Calculated properties

hcp Cd, at 6 GPa by SOGGA (remark: doubtful: the k-mesh, or the interpolation on it, may be too coarse) => in-plane ρ_0 × λ (⊥ c) 12.69 10⁻¹⁶ Ω m², (ρλ)_c 7.435 10⁻¹⁶ Ω m²